First-principles data

[PBE] triclinic Sc8InGaAl2N12 [P-1, #2], (001)-plane biaxial strain: -3%: maximum distance from Ga to its first-shell neighbors = 2.169 Å, lattice strain Δd/d_0 of the (001) planes = 1.291 %
[r2SCAN] orthorhombic SnSi2O6 [C222, #21], ε_biax = +3% in the (100) plane, all other strains zero (remark: doubtful): hole eff. mass (directional harmonic avg.) = 2.359 m_e
[PBEsol] orthorhombic Re2RuPtSi2 [Pmn2_1, #31], (010)-plane biaxial strain: -0.8%: cell volume per atom = 13.6 Å³/atom
[r2SCAN] cubic AgIn [Pm-3m, #221]: density of states within about 0.2 eV of the Fermi energy = 0.368 states/eV per atom, single-crystal elastic constant C11 = 54.25 GPa, single-crystal elastic constant C12 = 68.59 GPa, single-crystal elastic constant C44 = -2.51 GPa